Formula  Space group  Case  Theory  Result
LaTa2SiGeC  P4mm  -  optB86b-vdW  N(E) within ~0.4 eV of E_F 0.541 states/eV per atom
Pb8Te(001) surface  I4/mmm, No. 139  film thickness 10.0 Å  GGA-PBEsol  N(E) within ~0.2 eV of E_F 0.520 states/eV per atom
PrZnSbO  P4/nmm, No. 129  -  TASK  largest single-site spin moment (m_max) 1.895 μB
In2GaP3  C2/m, No. 12  -  HSE  N(E) within ~0.4 eV of E_F 0.421 states/eV per atom
CdHg4SSe4  Imm2  (100) surface, 8.6 Å film  GGA-PBEsol  electron affinity 4.7 eV
MgSc2O  R3m, No. 160  -  r²SCAN  atomic volume 17 Å^3/atom
BaPtZn  P63/mmc, No. 194  Rb_Ba, 1/8 substitution  PET-OMat-S (machine-learned potential)  ΔE_sub 1.4 eV
Ag2HgGeSe2Te2  Fmm2  (110) surface, 15.3 Å film  r²SCAN  VBM depth below vacuum 5.3 eV